Simulation summary

* Mn located at the Σ5 (001) twist grain boundary of fcc Ir, one solute atom per 0.74 nm²: RPBE (remark: only its sign in r2SCAN was checked against measurements) Rice-Wang embrittlement energy per solute atom, signed negative for embrittlers and positive for cohesion enhancers, solute at its lowest-energy site on either fracture surface 0.03 eV
* Si substituting for Al at the coincidence interface of NiAl(110) with Si-terminated 3C-SiC(111), one solute atom per 1.16 nm², matched at 10:14 surface cells, rotated by 10.9°, SiC strained by 1.4% and -0.6%: DFT (PBEsol) (remark: the same calculation in r2SCAN missed its lab check; an idealized interface, with no sites tried inside the SiC; includes a transfer of charge that parted faces wouldn't have) Δ(2γ_int) per solute atom in the Rice-Wang model, solute on the SiC fracture surface (negative = embrittling) 1.47 eV
* interfacial Ag at coincident Cu(111)/w-AlN(000-1) (N-terminated), one solute atom per 0.72 nm², matched at 13:9 surface cells, rotated by 13.9°, AlN strained by -2.2% and -2.2%: RPBE (remark: the same calculation in r2SCAN missed its lab check; an idealized interface, with no sites tried inside the AlN; the fracture surfaces are metastable; the conductor would break within itself first) change in ideal work of separation per segregant atom, Rice-Wang thermodynamic model, segregant on the Cu fracture surface (negative if embrittling) -0.54 eV
* (114)[1-10] symmetric tilt GB of C11b MoSi₂ with an interstitial B solute, one solute atom per 0.81 nm²: DFT (r2SCAN) (remark: not checked against measurements; the host has moments that may be an artifact; the fracture surfaces are metastable) Rice-Wang embrittlement energy per solute atom, signed negative for embrittlers and positive for cohesion enhancers, solute at its lowest-energy site on either fracture surface -0.81 eV, ΔW_sep per unit area with the solute on its preferred fracture surface, at the most stable site -0.16 J m⁻², surface segregation energy from an interstitial site in bulk MoSi₂, solute at its most stable site on either fracture surface (negative if bound) -2.55 eV